DFT results

mBEEF gives Cr3Fe2Ir4 (Immm) (remark: not the ground state; doubtful: it includes the strain energy of another functional's geometry) an energy of mixing ΔE_mix (reference states: Fe₅Ir₄ and Cr₅Ir₄, both in space group I4/mmm) of 9.765 meV atom⁻¹.
r2SCAN gives a rhodium dopant on an iridium site in Mg₄IrZn (I4/m, no. 87) (1 in every 10 substituted) a cell parameter a of 6.462 Å, a lattice parameter c of 10.99 Å, an average of the 10 shortest interatomic distances from the doping site of 2.698 Å and a change in cell volume per atom of -0.033 %.
HSE06 predicts that a neutral Zn vacancy in CaCuZnAl (R3m) (32-atom cell) has a N(E) within ~0.4 eV of E_F of 0.328 states/eV per atom.
r2SCAN predicts that a gallium dopant on a germanium site (site 1 of 3) in Ge₃Si₂ (C2/c, no. 15) (1 in every 18 substituted) has a cell parameter a of 5.554 Å, a lattice constant b of 27.95 Å, a lattice parameter c of 3.934 Å, an average of the 4 shortest interatomic distances from the doping site of 2.414 Å and a change in cell volume per atom of 0.111 %.